DFT-LDA predicts that polar orthorhombic (Pca21) HfO2 with Y on 6.25% of the cation sites and Nb on 6.25% of the cation sites (stress-free, one quasi-random Hf28Y2Nb2O64 cell, uniform polarization reversal with the polar and spacer layers swapping roles) (remark: not checked against measurements) has an end-point energy difference of the switching path (final minus initial) at fixed dopant arrangement of -1.3 meV per formula unit and a c-axis spontaneous polarization, half the polarization change on switching of 56.6 μC cm⁻².